Calculated properties

Within PBE+U, CdNiO2 (R-3m) (+1.2% biaxial strain in the (0001) plane) is found to have a largest atomic spin magnetic moment of 1.729 μ_B, a strain energy per atom of 2.638 meV/atom and an avg. in-plane stress (+ = tension) of 3.028 GPa. AuCoF3 (R-3c) was studied in PBE+U, where its largest atomic spin magnetic moment equals 2.820 μ_B. NaKNiF₄ (I4mm) ((001) in-plane biaxial strain of +2.4%, no out-of-plane cell relaxation) was studied in PBE+U, where its largest atomic spin magnetic moment equals 1.851 μ_B. FeCo₃Cr₂O₈ (Cm) was studied in PBE+U, where its largest atomic spin magnetic moment equals 4.230 μ_B.